Computed values

According to DFT (r2SCAN), TiTaO4 (space group P2/c) has a mass per unit volume of 7.213 g/cm^3 and an average nearest-neighbour interatomic distance of 1.954 Å.
At the DFT (r2SCAN) level, SbN3 (space group R3) shows a mass per unit volume of 5.312 g/cm^3, an average nearest-neighbour interatomic distance of 1.619 Å, a lattice parameter a of 7.359 Å, a cell length c of 3.275 Å and an average N-site bond length (2 nearest neighbors) of 1.424 Å.
At the DFT (r2SCAN) level, ZnMoN2 (space group P-3m1) shows a mass per unit volume of 7.787 g/cm^3, an average nearest-neighbour interatomic distance of 2.091 Å, a lattice parameter a of 2.920 Å and a cell length c of 21.88 Å.
At the DFT-PBEsol level, Ni2Au2Sn3 (space group Amm2) shows a mass per unit volume of 11.04 g/cm^3, an average nearest-neighbour interatomic distance of 2.673 Å, a lattice parameter a of 3.923 Å, a b-axis lattice constant of 3.973 Å, a cell length c of 16.74 Å and an Au-site bond distance averaged over the first neighbor shell of 2.839 Å.
According to DFT-PBEsol, ErZrCo2 (space group Fm-3m) (-1.5% equibiaxial strain in (110)) has a mass per unit volume of 9.797 g/cm^3, an average nearest-neighbour interatomic distance of 2.717 Å, a shortest center-to-vertex distance in the Co coordination polyhedron of 2.714 Å, a longest Co bond length in the first coordination shell of 2.780 Å and a lattice strain perpendicular to the (110) planes of 1.458 %.
According to r2SCAN+rVV10, NbWPt2Te8 (space group Pmm2) has a mass per unit volume of 8.905 g/cm^3, an average nearest-neighbour interatomic distance of 2.724 Å, a lattice parameter a of 3.727 Å, a b-axis lattice constant of 13.04 Å, a cell length c of 6.475 Å and an average Pt-site bond length (6 nearest neighbors) of 2.690 Å.
According to DFT (r2SCAN), TaNb3As4 (space group Cm) has a mass per unit volume of 8.987 g/cm^3, an average nearest-neighbour interatomic distance of 2.620 Å, a lattice parameter a of 12.26 Å, a b-axis lattice constant of 3.450 Å, a cell length c of 6.912 Å and an angle β between the conventional lattice vectors a and c of 106.4 degrees.
According to r2SCAN+D3(BJ), SnS2O6 (space group P-3m1) has a mass per unit volume of 3.595 g/cm^3, an average nearest-neighbour interatomic distance of 1.575 Å, a lattice parameter a of 5.202 Å and an average Sn-site bond length (6 nearest neighbors) of 2.028 Å.
At the DFT (r2SCAN) level, AlGa (space group Pm-3m) shows a mass per unit volume of 4.747 g/cm^3, an average nearest-neighbour interatomic distance of 2.801 Å, a lattice parameter a of 3.234 Å and a shortest interatomic distance involving Ga of 2.801 Å.
At the DFT-PBEsol level, Cs2AgAuS2 (space group Ama2) shows a mass per unit volume of 6.260 g/cm^3, an average nearest-neighbour interatomic distance of 2.842 Å, a lattice parameter a of 10.48 Å, a b-axis lattice constant of 14.96 Å and a cell length c of 8.596 Å.
According to DFT (r2SCAN), Hf4GaGeB2 (space group P-6m2) has a mass per unit volume of 10.56 g/cm^3, an average nearest-neighbour interatomic distance of 2.492 Å, a lattice parameter a of 3.393 Å, a cell length c of 13.85 Å and an average B-site bond length (6 nearest neighbors) of 2.350 Å.
At the DFT (r2SCAN) level, Pt2Cu3 (space group I4/mmm) shows a mass per unit volume of 14.73 g/cm^3, an average nearest-neighbour interatomic distance of 2.571 Å, a lattice parameter a of 2.759 Å, a cell length c of 17.20 Å and an average Pt-site bond length (14 nearest neighbors) of 2.781 Å.
At the DFT (r2SCAN) level, Hf3AuN (space group Pm-3m) (-2% equibiaxial strain in (110)) shows a mass per unit volume of 15.03 g/cm^3, an average nearest-neighbour interatomic distance of 2.344 Å, a shortest center-to-vertex distance in the N coordination polyhedron of 2.149 Å, a longest N bond length in the first coordination shell of 2.191 Å and a lattice strain perpendicular to the (110) planes of 1.813 %.
According to DFT (r2SCAN), SrCd3Au4 (space group P3m1) has a mass per unit volume of 10.90 g/cm^3, an average nearest-neighbour interatomic distance of 2.829 Å, a lattice parameter a of 4.677 Å, a cell length c of 9.748 Å and a Cd-site bond distance averaged over the first neighbor shell of 3.068 Å.
At the hybrid DFT (HSE06) level, Mg5Zn3S8 (space group Pm) shows a mass per unit volume of 2.759 g/cm^3, an average nearest-neighbour interatomic distance of 2.390 Å, a lattice parameter a of 6.840 Å, a b-axis lattice constant of 3.940 Å, a cell length c of 13.03 Å and an angle β between the conventional lattice vectors a and c of 100.1 degrees.
According to DFT (r2SCAN), anti-CdI2-type CW2 has a mass per unit volume of 16.82 g/cm^3, an average nearest-neighbour interatomic distance of 2.120 Å, a lattice parameter a of 3.050 Å, a cell length c of 4.652 Å and an average W-site bond length (3 nearest neighbors) of 2.120 Å. In the lab, CW2 (P-3m1) shows a density of 17.2 g/cm³ (Mo2C type, pycnometer) and a = 3.001, c = 4.736 Å (Mo2C type).